Sc2IrPtIn4 (Amm2), neutral Sc vacancy (next to 2 Pt), 24-atom cell | SCAN+rVV10 | DOS within ~0.4 eV of EF: 0.455 states/eV per atom
LaRu (P63/mmc, #194) | r2SCAN meta-GGA (remark: doubtful) | DOS within ~0.4 eV of EF: 0.522 states/eV per atom